## Fe3C (P6322)
DFT-r2SCAN results
root-mean-square Fermi velocity: 3.14 10⁵ m/s
excess of the majority spin's squared plasma frequency over the minority's: 8.4 eV²

## InSbO3 (R3m)
a fit to the RPA's screening (on r2SCAN's bands) results
inverse range of the screening: 1.33 Å⁻¹